Calculated properties

Cr substituting for Mg (Cr_Mg) in BaMg5As4 [P-3m1] (site 2d at 1/3 2/3 0.21) was studied in r²SCAN with HSE06 band edges, where its (2+/1+) level relative to the valence band maximum equals 0.19 eV, its (2+/1+) level's depth below the conduction band minimum equals 1.19 eV, its (1+/0) level relative to the valence band maximum equals 0.47 eV, its (1+/0) level's depth below the conduction band minimum equals 0.92 eV, its (0/1−) level relative to the valence band maximum equals 0.85 eV and its (0/1−) level's depth below the conduction band minimum equals 0.53 eV.
Ti on Nb's site in Li8Nb2O9 [P-1] (site 2i at 0.14 0.12 0.86) was studied in HSE06 hybrid DFT, where its (1+/1−) level relative to the valence band maximum equals 1.22 eV and its (1+/1−) level's depth below the conduction band minimum equals 3.72 eV.
F substituting for S (F_S) in ordered Mg0.25Hg0.75S [P-43m] was studied in r²SCAN+rVV10 with HSE06 band edges, where its (1+/0) level relative to the valence band maximum equals 1.36 eV and its (1+/0) level's depth below the conduction band minimum equals 0.01 eV.
Al substituting for Zr (Al_Zr) in ordered Hf0.5Zr0.5O2 [Pc] (an ordered alloy) was studied in r2SCAN meta-GGA, where its (0/1−) level relative to the valence band maximum equals 0.35 eV.
Within r²SCAN with HSE06 band edges, a native Ta interstitial (Ta_i) in M-type holmium orthotantalate (remark: 4f levels left out) is found to have a (5+/3+) level relative to the valence band maximum of 3.06 eV, a (5+/3+) level's depth below the conduction band minimum of 2.65 eV, a (3+/2+) level relative to the valence band maximum of 3.60 eV, a (3+/2+) level's depth below the conduction band minimum of 2.12 eV, a (2+/1+) level relative to the valence band maximum of 3.60 eV and a (2+/1+) level's depth below the conduction band minimum of 2.11 eV.
Within HSE06 hybrid DFT, interstitial H (H_i) in Zn4BeS5 [I-4m2] is found to have a (1+/1−) level relative to the valence band maximum of 2.21 eV and a (1+/1−) level's depth below the conduction band minimum of 1.54 eV.
The Al–C complex (Al_Si–C_Si) in beta-trisilicon tetranitride was studied in PBE0 (remark: the host may rearrange around Al_Si–C_Si(+1)), where its (1+/0) level relative to the valence band maximum equals 0.51 eV.
Within r²SCAN with HSE06 band edges, a Cd-on-S antisite (Cd_S) in Mg2CdS3 [Fdd2] (site 16b at 0.0 0.25 0.37) (remark: further charges may be stable) is found to have a (2+/1+) level relative to the valence band maximum of 2.31 eV, a (2+/1+) level's depth below the conduction band minimum of 1.27 eV, a (1+/0) level relative to the valence band maximum of 2.63 eV and a (1+/0) level's depth below the conduction band minimum of 0.94 eV.
Within HSE06 hybrid DFT, F substituting for O (F_O) in palmierite (lead potassium sulfate) (site 6c at 0 0 0.33) is found to have a (1+/1−) level relative to the valence band maximum of 3.21 eV and a (1+/1−) level's depth below the conduction band minimum of 2.86 eV.
Within r²SCAN with HSE06 band edges, Sn substituting for In (Sn_In) in ordered In0.5Al0.5N [Pmc2_1] is found to have a (1+/0) level relative to the valence band maximum of 2.48 eV and a (1+/0) level's depth below the conduction band minimum of 0.03 eV.
The N–Y complex (N_O–Y_Ge) in alpha-quartz germanium(IV) oxide [P3_121] was studied in PBE0 (remark: N_O–Y_Ge can rearrange into a lower defect), where its (0/1−) level relative to the valence band maximum equals 3.85 eV and its (1−/2−) level relative to the valence band maximum equals 4.03 eV.
Mg substituting for Al (Mg_Al) in luzonite Ga0.75Al0.25As was studied in HSE06 hybrid DFT, where its (0/1−) level relative to the valence band maximum equals 0.04 eV and its (0/1−) level's depth below the conduction band minimum equals 1.62 eV.
An O-on-F antisite (O_F) in Sr2TiO3F2 [P4/nmm] (site 2c at 0.25 0.25 0.56) was studied in HSE06 hybrid DFT (remark: further charges may be stable), where its (0/1−) level relative to the valence band maximum equals 0.61 eV and its (0/1−) level's depth below the conduction band minimum equals 3.35 eV.
The F–F complex (F_i–F_i) in c-diindium trioxide was studied in HSE06 hybrid DFT (remark: F_i–F_i can rearrange into a lower defect), where its (1−/2−) level relative to the valence band maximum equals 1.39 eV and its (1−/2−) level's depth below the conduction band minimum equals 1.21 eV.
Vanadium substituting for Zn in Cu2ZnSiTe2S2 [C2] was studied in r²SCAN with HSE06 band edges, where its (1+/0) level relative to the valence band maximum equals 0.68 eV and its (1+/0) level's depth below the conduction band minimum equals 1.10 eV.
Within r²SCAN with HSE06 band edges, a missing O atom (v_O) in orthorhombic perovskite strontium hafnium oxide [Pnma] (site 4c at 0.48 0.25 0.57) (remark: further charges may be stable) is found to have a (2+/1+) level relative to the valence band maximum of 3.55 eV, a (2+/1+) level's depth below the conduction band minimum of 2.30 eV, a (1+/0) level relative to the valence band maximum of 4.47 eV and a (1+/0) level's depth below the conduction band minimum of 1.39 eV.
N substituting for O (N_O) in β-tellurium(IV) oxide (site 8c at 0.14 0.17 0.97) was studied in HSE06 hybrid DFT, where its (1+/0) level relative to the valence band maximum equals 0.95 eV, its (1+/0) level's depth below the conduction band minimum equals 2.34 eV, its (0/1−) level relative to the valence band maximum equals 0.98 eV and its (0/1−) level's depth below the conduction band minimum equals 2.31 eV.
Fe on Ga's site next to O on N's site in wurtzite GaN [P63mc] was studied in HSE06 hybrid DFT, where its (1+/0) level relative to the valence band maximum equals 1.94 eV and its (1+/0) level's depth below the conduction band minimum equals 1.26 eV.
F substituting for O (F_O) in Y2Mo4O15 [P2_1/c] (site 4e at 0.28 0.65 0.08) was studied in r²SCAN with HSE06 band edges, where its (1+/0) level relative to the valence band maximum equals 3.93 eV and its (1+/0) level's depth below the conduction band minimum equals 0.87 eV.
Within r²SCAN with HSE06 band edges, F substituting for O (F_O) in Ba2TiSnO6 [Fm-3m] (remark: further charges may be stable) is found to have a (1+/0) level relative to the valence band maximum of 3.61 eV and a (1+/0) level's depth below the conduction band minimum of 0.87 eV.
F substituting for Se (F_Se) in Ga5As3Se3 [Pmm2] (site 1b at 0 0.5 0.76) was studied in r²SCAN+rVV10 with HSE06 band edges, where its (1+/1−) level relative to the valence band maximum equals 1.11 eV and its (1+/1−) level's depth below the conduction band minimum equals 0.36 eV.
O vacancy in Sr9Cu2Zn4O14 [C2/m] (site 4i at 0.08 0 0.59) was studied in HSE06 hybrid DFT, where its (2+/1+) level relative to the valence band maximum equals 1.84 eV, its (2+/1+) level's depth below the conduction band minimum equals 1.79 eV, its (1+/0) level relative to the valence band maximum equals 2.11 eV, its (1+/0) level's depth below the conduction band minimum equals 1.52 eV, its (0/1−) level relative to the valence band maximum equals 3.50 eV and its (0/1−) level's depth below the conduction band minimum equals 0.13 eV.
Nd on Cu's site in BaCu2GeS4 [P3121] was studied in r²SCAN with HSE06 band edges (remark: further charges may be stable; 4f levels left out), where its (2+/0) level relative to the valence band maximum equals 1.26 eV, its (2+/0) level's depth below the conduction band minimum equals 1.12 eV, its (0/2−) level relative to the valence band maximum equals 2.02 eV and its (0/2−) level's depth below the conduction band minimum equals 0.36 eV.
Within PBE0, the Li–N complex (Li_Mg–N_O) in magnesium monoxide (MgO) is found to have a (3+/0) level relative to the valence band maximum of 1.62 eV, a (0/1−) level relative to the valence band maximum of 2.09 eV and a (1−/2−) level relative to the valence band maximum of 3.77 eV.